Simulation summary

VNbO4 (C2/c) by DFT (r2SCAN) → minimum nearest-neighbour distance for V 1.930 Å